Task: estimate the DFT (PBEsol) result for orthorhombic Cu$_{10}$Hg$_4$AlGa (space group No. 65) (remark: doubtful: the cell and its end members may not have kept one structure).
Answer: alloy formation enthalpy from the I4/mmm parent compounds Cu$_5$Hg$_2$Al and Cu$_5$Hg$_2$Ga 0.114 meV per atom